Calculated properties

crystal; symmetry; system; method; remark; result
bare a-InGaZnO4 surface; -; "surface O atom (bonded to Ga and In; level with the surface's top heavy atom; one of 2 alike)"; HSE06 ΔSCF on r2SCAN+rVV10 geometries; "its lab check passed, but had no case like this; one small patch, and a learned potential made the glass"; "O 1s ionization potential (IP, relative to vacuum, aligned to one experimental line) 535.19 eV; O 1s binding energy shift relative to the substrate peak -0.86 eV"
AlMo3; Pm-3n; Mo interstitial (Mo_i); PBEsol + defect scattering theory; not checked against measurements; dρ_0/dc (c → 0) 74.8 μΩ cm per at.%